Calculated properties

Formula  System  Method  Remark  Result
Si dangling bond with O_3 back-bonding and an added Br, near the SiO$_{2}$-on-Si(110) interface  4.3 Å into the a-SiO$_{2}$ from interface 2  HISS  one site in one model; the site was built around H, so may be tight; a lower structure may be missing; not checked against measurements  reaction energy ΔE for passivation with a reservoir of Br$_{2}$ molecules (Fermi level in the middle of the silicon band gap, negative when exothermic) -2.44 eV; reaction energy ΔE of defect + HBr → passivated defect + 1/2 H$_{2}$ (Fermi level at Si midgap, negative when exothermic) -1.88 eV
Si dangling bond with N_3 back-bonding and an added Br, near the Si$_{3}$N$_{4}$/GaN interface on the polar faces  1.0 Å inside the a-Si$_{3}$N$_{4}$ layer, measured from interface 2 with the N-face (000-1) of GaN  r²SCAN  one site in one model; the site was built around H, so may be tight; a lower structure may be missing; the defect moves or rebonds away from this site; not checked against measurements  final-minus-initial energy of the passivation reaction, exchanging atoms with molecular Br$_{2}$, at E$_{F}$ = E$_{v}$ + E$_{g}$/2 of GaN -0.45 eV; defect passivation reaction energy from HBr evolving 1/2 H$_{2}$, exothermic negative, E$_{F}$ at midgap of GaN 0.08 eV